First-principles data

With PBE, we obtain for Co2Fe [I4/mmm] a formation energy of 0.0 eV/atom.
Calculations on NbF5 [I4/m] with r2SCAN+D3(BJ) yield a formation energy of -3.3 eV/atom. Experiment gives NbF5 (C2/m) a formation enthalpy of -1810 kJ/mol (298 K).
With PBE, we obtain for Mg4HfSnSi2N8 [P1] (remark: doubtful: it includes the strain energy of another functional's geometry) a formation energy of -0.9 eV/atom.
Calculations on YGa2N3 [P3m1] with PBEsol (remark: doubtful: it includes the strain energy of another functional's geometry) yield a formation energy of -0.8 eV/atom.
Calculations on HfSi5Ge6 [Cm] with SevenNet-l3i5 (machine-learned potential) yield a formation energy of 0.1 eV/atom.
Calculations on In2BN3 [P6_3mc] with LDA (remark: doubtful: it includes the strain energy of another functional's geometry) yield a formation energy of 0.0 eV/atom.
Calculations on ordered Ga0.5Al0.5As0.5Sb0.5 [P3m1] with rVV10 yield a formation energy of -0.2 eV/atom.
Calculations on BiSc2AlO6 [R3] with LDA (remark: doubtful: it includes the strain energy of another functional's geometry) yield a formation energy of -3.2 eV/atom.
With MACE-MPA-0 (machine-learned potential), we obtain for ordered Hf0.5Ti1.5VN3 [Pmm2] a formation energy of -1.5 eV/atom.
With WC, we obtain for Pt9Al2Ge [P-3m1] (remark: doubtful: it includes the strain energy of another functional's geometry) a formation energy of -0.6 eV/atom.
With optB88-vdW, we obtain for HfSiC2 [P3m1] (remark: doubtful: it includes the strain energy of another functional's geometry) a formation energy of -0.2 eV/atom.
With optB88-vdW, we obtain for In4Se3S [P-6m2] a formation energy of -0.6 eV/atom.
With PET-MAD-S 1.6 (machine-learned potential), we obtain for rock-salt TiC a formation energy of -1.0 eV/atom. In the lab, it shows a formation enthalpy of -184.5 kJ/mol (298 K).
Calculations on GeBiGaS4 [I-4m2] with LDA yield a formation energy of -0.3 eV/atom.
With PBE, we obtain for La2NiAlO6 [C2/m] a formation energy of -2.6 eV/atom.
With PBEsol, we obtain for PbSi [Pm-3m] (remark: doubtful: it includes the strain energy of another functional's geometry) a formation energy of 0.5 eV/atom.
With PBE, we obtain for Ho5Mn3Co18B4 [P6/mmm] a formation energy of -0.2 eV/atom.
With SevenNet-0 (machine-learned potential), we obtain for ordered Ge1.5Sn1.5N4 [P-6] a formation energy of 0.1 eV/atom.
Calculations on Hf2ZrNbO8 [Pmm2] with PBEsol yield a formation energy of -3.3 eV/atom.
With r2SCAN, we obtain for Fe3Pt2 [P4/mmm] (spins ferromagnetic) (remark: doubtful: it includes the strain energy of another functional's geometry) a formation energy of -0.3 eV/atom.
With SCAN, we obtain for Mg2Co3Ni3C2 [P-4m2] (remark: doubtful: it includes the strain energy of another functional's geometry) a formation energy of 0.0 eV/atom.
Calculations on KBaCoO3 [Cmce] with PBE+U yield a formation energy of -2.1 eV/atom.
With MACE-MPA-0 (machine-learned potential), we obtain for cubic Mo4GaSe8 a formation energy of -0.6 eV/atom.
With PBE, we obtain for K3LuI6 [Fm-3m] a formation energy of -1.5 eV/atom.
With PBEsol, we obtain for Ta2O5 [Cmmm] (remark: doubtful: it includes the strain energy of another functional's geometry) a formation energy of -2.8 eV/atom. As measured, Ta2O5 (β) has a formation enthalpy of -489 kcal/mol (powder, 298.15 K, combustion bomb calorimetry).
With PET-OMat-S (machine-learned potential), we obtain for Pb7S4Se3 [R-3m] (R-3m order with 14% unlike pairs) a formation energy of -0.6 eV/atom.
Calculations on KScZr2O6 [Amm2] with r2SCAN yield a formation energy of -3.3 eV/atom.
Calculations on Pb3Cr2Ge4O14 [P1] with PBE+U yield a formation energy of -1.9 eV/atom.
Calculations on ordered In0.625Ga0.375N [P-4] with PET-OMAD-S (machine-learned potential) yield a formation energy of -0.2 eV/atom.
Calculations on GaSb3Se3Te3 [P3m1] with optB88-vdW (remark: doubtful: it includes the strain energy of another functional's geometry) yield a formation energy of -0.2 eV/atom.
With r2SCAN, we obtain for HgZnSe2 [P63mc] (remark: doubtful: it includes the strain energy of another functional's geometry) a formation energy of -0.5 eV/atom.
Calculations on RuTiSn [P6_3/mmc] with RPBE (remark: doubtful: it includes the strain energy of another functional's geometry) yield a formation energy of -0.3 eV/atom.